Calculated properties

Ge on Al's site next to Y on Al's site in wurtzite AlN in P63mc (charge 0, spin 1/2, about C1 symmetry, nucleus: Al with 4 N at 1.83 to 1.91 Å, 3.19 Å from the atom with the most spin) was studied in HSE06 (remark: this charge is never the stable one; the isotropic part lacks core polarization), where its smallest-magnitude principal component of A(²⁷Al) equals 9.08 MHz, its intermediate-magnitude principal value of the ²⁷Al hyperfine tensor equals 9.67 MHz and its largest-magnitude principal value of the ²⁷Al hyperfine tensor equals 13.5 MHz.
Within HSE06, Hf on Al's site next to Si on Al's site in θ-Al2O3 in C2/m (charge +1, spin 1/2, on the Al site with 4 O at a mean 1.77 Å and the Al site with 6 O at a mean 1.93 Å, about Cs symmetry, nucleus: Al with 4 O at 1.76 to 1.79 Å, 2.99 Å from the atom with the most spin, mean of 2 alike) (remark: this charge is never the stable one; the isotropic part lacks core polarization) is found to have a smallest-magnitude principal component of A(²⁷Al) of 5.78 MHz, an intermediate-magnitude principal value of the ²⁷Al hyperfine tensor of 6.63 MHz and a largest-magnitude principal value of the ²⁷Al hyperfine tensor of 22.8 MHz.